When the reaction Cu(P(CH3)3)(Cp)* → Cu(P(CH3)3)* + (Cp)* on Al-terminated θ-CuAl2(001) precovered with 15.9 Al per nm² (A = 1.83 nm²) is calculated with r2SCAN+rVV10//rev-vdW-DF2 (remark: the same calculation in rev-vdW-DF2 missed its lab check on clean surfaces' barriers; the saddle has no imaginary mode on a rigid slab; the saddle is mainly another motion than the bond's breaking), the apparent activation energy relative to the gas-phase reactant is -1.88 eV and the ETS(covered) − ETS(clean), both relative to the gas phase is -0.16 eV.

We ran RPBE//rev-vdW-DF2 on the reaction Ru(C6H6)(chd)* → Ru(C6H6)* + chd* on Ru(10-15) precovered with 5.9 CO per nm² (1.69 nm² cell, chd: 1,3-cyclohexadiene) (remark: the barrier may be too high, as the path starts above the reactants' lowest state; any barrier to entering the layer is left out; DFT didn't follow the whole path) and found that its apparent activation energy relative to the gas-phase reactant is 2.30 eV.

When the surface reaction TaI5(a) → TaI4(a) + I(a) on the Al termination of Al3Ta(110) in the presence of 17.2 preadsorbed Al atoms per nm² (A = 1.4 nm²) is calculated with rev-vdW-DF2 (remark: this method missed its lab check on clean surfaces' barriers), the apparent activation energy relative to the gas-phase reactant is -2.00 eV and the ETS(covered) − ETS(clean), both relative to the gas phase is 0.56 eV.

When the reaction SiH3Cl* → SiH2Cl* + H* on Si-terminated CoSi2(111) precovered with 3.4 (EtCp) per nm² (1.49 nm² cell) is calculated with RPBE//rev-vdW-DF2 (remark: the layer has a lower arrangement that the search missed; DFT didn't follow the whole path), the apparent activation energy relative to the gas-phase reactant is 2.16 eV.

We ran r2SCAN+rVV10//rev-vdW-DF2 on Co(CH2CHCH2)(CO)3* → Co(CH2CHCH2)(CO)2* + CO* on the (100) face of CoSi, Co/Si-terminated, with 2.6 CH2CHCH2 nm⁻² preadsorbed (A = 1.56 nm²) (remark: the same calculation in rev-vdW-DF2 missed its lab check on clean surfaces' barriers; the barrier may be too high, as the path starts above the reactants' lowest state; any barrier to entering the layer is left out; the slab's lower magnetic state isn't used) and found that its apparent activation energy relative to the gas-phase reactant is -0.89 eV.

We ran rev-vdW-DF2 on Ir(CH2CHCH2)3* → Ir(CH2CHCH2)2* + CH2CHCH2* on Ir(211) precovered with 5.5 H atoms/nm² (A = 1.82 nm²) (remark: this method missed its lab check on clean surfaces' barriers; any barrier to entering the layer is left out) and found that its apparent activation energy relative to the gas-phase reactant is -3.35 eV.

We ran rev-vdW-DF2 on the reaction (CH3)2NNH2* → CH3N(CH2)NH2* + H* on Mo(110) precovered with 10.7 CO per nm² (1.12 nm² cell) (remark: this method missed its lab check on clean surfaces' barriers; the barrier may be too high, as the path starts above the reactants' lowest state; any barrier to entering the layer is left out; further bonds break past the saddle) and found that its apparent activation energy relative to the gas-phase reactant is -0.01 eV.

We ran r2SCAN+rVV10//rev-vdW-DF2 on the reaction Al(CH3)2Cl* → Al(CH3)Cl* + CH3* on Al/Rh-terminated RhAl(110) precovered with 5.9 Cl per nm² (1.01 nm² cell) (remark: the same calculation in rev-vdW-DF2 missed its lab check on clean surfaces' barriers; the barrier may be too high, as the path starts above the reactants' lowest state; the layer rearranges into a higher form than its reference, and a lower one may exist) and found that its apparent activation energy relative to the gas-phase reactant is -0.67 eV and its ETS(covered) − ETS(clean), both relative to the gas phase is 1.17 eV.